DFT results

According to PET-OMAD-S (machine-learned potential), WTaRh3Al7 (space group P312) has a bulk modulus K of 159 GPa.

At the GGA-PBEsol level, CdSnO3 (space group R32, rhombohedral) shows a cell parameter a of 5.581 Å, a c-axis lattice parameter of 14.42 Å, a density of 7.151 g/cm^3, a ⟨d_NN⟩ of 2.115 Å and a shortest Sn–X distance (X any atom) of 2.071 Å. In the lab, CdSnO3 (perovskite type, Pnma) shows a density of 7.615 g/cm³ (X-ray cell volume).